Calculated properties

La2Ni2Si (Cmcm, No. 63)
functional: GGA-PBEsol
net moment: 0.00 μB/atom

Mg2Be6Te3Se5 (P1)
functional: HSE
calculated band gap: 3.47 eV

ScPb2 (P6222), (10-13) surface
functional: r²SCAN
surface energy: 0.60 J/m2

TiMo5HTe8 (P31, No. 144), (01-12) surface
functional: r²SCAN
surface energy: 0.41 J/m2

Mg8MoCd7Sn15BAs32 (P1, No. 1)
functional: r²SCAN+rVV10
shear modulus: 25 GPa
Young's modulus: 65 GPa

BaSrH4 (P4/mmm)
functional: r²SCAN
density: 3.35 g/cm³
energy above competing phases: 47 meV/atom
cohesive energy: 2.80 eV/atom

Sr6Mn2Fe2O13 (Pc, No. 7), O_i defect
functional: r²SCAN+U
binding energy of one added O atom: 0.64 eV
volume that one added O atom takes up: -13.9 Å³
change of the cell's net moment with one O atom added: -2 μB
size of the change of volume on adding one O atom: 13.9 Å³

Si2BAs (I-42d, No. 122)
functional: r²SCAN
shear modulus: 96 GPa
Young's modulus: 224 GPa

TaVO5 (Cmcm, No. 63)
functional: derived from HSE06, and from the study of self-trapping (r²SCAN, with the carrier's self-interaction removed), with any spin-orbit correction
calculated band gap, with any spin-orbit shift, less the depth of the self-trapped electron's level: 2.51 eV

Ga2Ti4N3 (R-3m, No. 166), (0001) surface
functional: r²SCAN
work function: 4.22 eV

VMnP (P-62m)
functional: r²SCAN+rVV10
bulk modulus: 170 GPa

SrCe2O4 (Fd-3m)
functional: r²SCAN
shear modulus: 33 GPa
Young's modulus: 88 GPa